Within r2SCAN meta-GGA, a silicon-for-yttrium substitution in cubic yttria (-1 charge state, on the yttrium site with 6 oxygen neighbors between 2.25 and 2.33 Å) (remark: such values missed their lab check, which had only other elements) is found to have an initial-state Y 3d core-level binding-energy shift relative to the perfect crystal (single atom 4.1 Å from the defect center, lower value of the 2 inequivalent sites at that distance) of -0.67 eV and an initial-state ΔE_B(Y 3d) w.r.t. perfect crystal (one atom at r = 4.1 Å from defect center, higher-valued of 2 site types at this r) of -0.54 eV.